| Crystal | Symmetry | Case | Functional | Calculated Eg [eV] |
|---|---|---|---|---|
| CdCa₅O₆ | Cm | - | HSE | 3.81 |
| PbTiSr₂O₆ | Amm2 | P = 9 GPa | HSEsol | 2.30 |